First-principles data

Ta2MnFe [P4/mmm], (110) surface, 8.6 Å film
functional: DFT-r2SCAN
mean distance to the nearest neighbour: 2.591 Å
distance between the film's outermost nuclei: 6.575 Å
shortest distance between two atoms: 2.539 Å

YCo3O6 [C2/m, no. 12], Cd(Co) (site 1 of 2), substitution level 1/9
functional: DFT-HSE06
theoretical widest gap near the Fermi level: 2.887 eV
theoretical gap between filled and empty levels: 0.521 eV
net spin moment of the cell: 1 μB
largest spin moment on one atom: 0.191 μB